Calculated properties

A Ge-site vacancy (V$_{\mathrm{Ge}}$) in titanite-type CaGe$_{2}$O$_{5}$ [C2/c, monoclinic] (Wyckoff position 4e at (0, 0.69, 0.25)) was studied in r2SCAN with HSE06 band edges (remark: further charges may be stable), where its zero-phonon line for electron capture in charge state +1 equals 2.63 eV, its relaxation energy for electron capture in charge state +1 equals 1.48 eV, its ⟨ħω⟩ (e⁻ capture, initial q = +1) equals 53 meV, its Huang–Rhys factor (lower bound) for electron capture in the +1 charge state equals 28.0, its classical energy barrier to non-radiative electron capture by the defect in charge state +1 equals 0.22 eV and its emission maximum assuming radiative electron capture by a center of charge +1 equals 1.14 eV.

Within r2SCAN with HSE06 band edges, a Mn-for-Sn substitution (Mn$_{\mathrm{Sn}}$) in AlSnSbO$_{6}$ [P$\bar{3}$1c, trigonal] (remark: further charges may be stable) is found to have a ZPL energy for hole capture by the -1 charge state of 2.50 eV, a relaxation energy for hole capture in charge state -1 of 0.96 eV, a ⟨ħω⟩ (h⁺ capture, initial q = -1) of 69 meV, a Huang–Rhys factor (lower bound) for hole capture in the -1 charge state of 13.9, a classical energy barrier for hole capture by multiphonon emission at charge -1 of 0.62 eV and a luminescence peak if a centre of charge -1 captures a hole radiatively of 1.54 eV.